octafluorocyclobutane adsorbed on fluorinated β-Ga2O3(010), with 2.9 terminal F and 8.7 bridging F per nm², coverage 0.73 per nm², intact by r²SCAN+rVV10 (remark: not checked against measurements; the surface is metastable, as it has a lower form) => adsorption energy (negative if bound) -0.72 eV
AlH(CH$_3$)$_2$ adsorbed on the Al/Ni-terminated (110) surface of NiAl at an acetylacetonate precoverage of 2.4 nm⁻², 1.64 nm² cell, acac: acetylacetonate by r²SCAN+rVV10//rev-vdW-DF2 (remark: the same calculation in rev-vdW-DF2 missed its lab check on clean surfaces; an adsorbed state may be short-lived) => adsorption energy (negative if bound) -1.88 eV
SiMe3(NMe2) adsorbed on fluorinated MgO(111), with 13.1 bridging F per nm², coverage 1.09 per nm², intact by rev-vdW-DF2//r²SCAN+rVV10 (remark: not checked against measurements) => adsorption energy (negative if bound) -0.37 eV
iPrOH adsorbed on a free monolayer of WS2, coverage 0.72 per nm², intact by RPBE-D3//r²SCAN+rVV10 (remark: not checked against measurements) => adsorption energy (negative if bound) -0.36 eV
NMe3 adsorbed on bare monoclinic HfO2(-111), coverage 0.76 per nm², intact by r²SCAN+rVV10 => adsorption energy (negative if bound) -1.54 eV
CO adsorbed on Mo(110) precovered with 2.3 acac per nm², 1.75 nm² cell, acac: acetylacetonate by RPBE//rev-vdW-DF2 (remark: the same calculation in rev-vdW-DF2 missed its lab check on clean surfaces; the layer has a lower arrangement that the search missed) => adsorption energy (negative if bound) -1.40 eV
AlH$_3$(N(CH$_3$)$_3$)* on mixed Al/Ru-terminated RuAl(110) by r²SCAN+rVV10//rev-vdW-DF2 (remark: the same calculation in rev-vdW-DF2 missed its lab check; the slab's lower magnetic state isn't used) => adsorption energy (negative if bound) -4.13 eV, formation energy (against Al(s), CH4(g), NH3(g) and H2(g)) -1.21 eV
O$_2$ adsorbed on hydroxylated m-ZrO$_2$(001), 7.5 bridging OH nm⁻², coverage 0.93 per nm², intact by ωB97M-V//r²SCAN+rVV10 (remark: not checked against measurements) => adsorption energy (negative if bound) -0.19 eV
SiH3(NMe2) adsorbed on Ge(110), with one H on each top Ge atom, coverage 0.74 per nm², intact by RPBE-D3//r²SCAN+rVV10 (remark: not checked against measurements) => adsorption energy (negative if bound) -0.35 eV
SiI3OCH(CH2N(CH3)2)(CH3) adsorbed on Ni/Si-terminated NiSi(111) precovered with 10.4 O per nm², 1.54 nm² cell by optB88-vdW//rev-vdW-DF2 (remark: the same calculation in rev-vdW-DF2 missed its lab check on clean surfaces; the surface itself rearranges; the layer rearranges into a lower form than its reference; an adsorbed state may be short-lived; the layer has a lower arrangement that the search missed; may include a further rebuilding of the surface) => adsorption energy (negative if bound) -2.58 eV
ZnEt2 adsorbed on GaN(0001), with three Cl for every four top Ga atoms, coverage 0.95 per nm², intact by rev-vdW-DF2//r²SCAN+rVV10 (remark: not checked against measurements; the slab has an unscreened polarization field) => adsorption energy (negative if bound) -0.40 eV
CH$_3$CHNCH$_3$ adsorbed on Al/Cu-terminated θ-CuAl$_2$ (101) slab by r²SCAN+rVV10//rev-vdW-DF2 (remark: the same calculation in rev-vdW-DF2 missed its lab check) => adsorption energy (negative if bound) -1.51 eV, formation energy (against CH4(g), NH3(g) and H2(g)) 2.39 eV